monoclinic InVO4 (C2/m), Ge substituting for In (site 2 of 2), 1 in 4 | DD-r2SCANH | calculated gap between filled and empty levels 2.420 eV | net spin moment of the cell 1 μB | largest spin moment on one atom 0.210 μB
ScRhAu<sub>2</sub> (P4/mmm) | r2SCAN | density of states within about 0.4 eV of the Fermi level 0.167 states/eV per atom
Hf<sub>3</sub>WAl<sub>8</sub> (Cm), neutral Hf monovacancy (V<sub>Hf</sub>) (next to 12 Al, 1 Hf and 3 W), 36-atom cell | r2SCAN | density of states within about 0.4 eV of the Fermi level 0.350 states/eV per atom
In<sub>3</sub>Ga<sub>5</sub>Sb<sub>8</sub> (Pmm2), neutral Ga antisite on the In site (Ga<sub>In</sub>) (site 3 of 3), 32-atom cell | HSE06 | calculated widest gap near the Fermi level 0.337 eV | calculated gap between filled and empty levels 0.337 eV
V<sub>9</sub>Ir (100) (C2/m), 12.0 Å film | LDA | calculated band gap 0.0 eV
MoMn<sub>2</sub>Al (110) (Fm-3m), 4.1 Å film | r2SCAN (remark: doubtful) | magnetic moment 1.4 μB per atom
HfPdSi (Pnma), (001) surface, 3.8 Å film | HSE06 (remark: doubtful) | work function 3.4 eV
BaHfAs2 (P63/mmc), (11-20) surface, 6.0 Å film | r2SCAN | surface energy 0.9 J/m²
α-tantalum hemicarbide (P-3m1), Co replacing Ta (Co<sub>Ta</sub>), 1 in 18 | HSE06 | density of states within about 0.4 eV of the Fermi level 0.226 states/eV per atom
AlB2-type vanadium diboride (P6/mmm), Ni replacing vanadium (Ni<sub>V</sub>), 1 in 8 | PBEsol | density of states within about 0.4 eV of the Fermi level 0.395 states/eV per atom
Pd6Ag2B (Fm-3m) | HSE12s | calculated band gap 0.0 eV
hexagonal tungsten carbide, La replacing W (La<sub>W</sub>), 1 in 18 | rev-vdW-DF2 (remark: doubtful: the average over energy may be far from the value at the Fermi level itself, and can even change the other way) | density of states within about 0.4 eV of the Fermi level 0.292 states/eV per atom
Ag<sub>8</sub>In (I4/mmm) | PET-OMat-S (machine-learned potential) | formation energy 0.0 eV per atom
alpha-TiAu, Al replacing Ti (Al<sub>Ti</sub>), 1 in 16 | SG4 | density of states within about 0.4 eV of the Fermi level 0.642 states/eV per atom
InAlS<sub>2</sub> (010) (Ima2), 13.5 Å film | HISS | calculated smallest direct gap 1.915 eV
Ti13Ni2 (P-1), (010) surface, 12.8 Å film | PET-OMat-S (machine-learned potential) | surface energy 1.9 J/m²
YPt5Pd2 (Pbam), Li substituting for Pd, 1 in 8 | r2SCAN | density of states within about 0.4 eV of the Fermi level 0.887 states/eV per atom
Ge<sub>9</sub>C (Cm), neutral Ge monovacancy (V<sub>Ge</sub>) (site 4 of 5), 30-atom cell, Ge-rich | PET-OMat-S (machine-learned potential) | formation energy 2.0 eV
RuCu<sub>5</sub> (C2/m), neutral C in an interstitial position (C<sub>i</sub>), 30-atom cell | r2SCAN | density of states within about 0.4 eV of the Fermi level 0.443 states/eV per atom
NbIr2Cu (I4/mmm), (100) surface, 3.9 Å film | PBEsol | surface energy 3.0 J/m²
Sc<sub>2</sub>FePt (Fm-3m), Ni replacing Fe (Ni<sub>Fe</sub>), 1 in 8 | BLYP | density of states within about 0.4 eV of the Fermi level 0.538 states/eV per atom | spin polarisation near the Fermi level 13.07 %
1T-silicon ditelluride (P-3m1), Na replacing Si (Na<sub>Si</sub>), 1 in 9 | OFR2 (remark: doubtful: it includes the strain energy of another functional's geometry) | substitution energy 0.0 eV
Ag<sub>5</sub>Sn (Cmmm) | PBEsol (remark: without LO-TO splitting) | highest zone-center phonon 158 cm⁻¹
TiPt<sub>2</sub>, (010) film, about 8 Å thick, with Ag for the outermost Pt | PBEsol | magnetic moment 0.2 μB per atom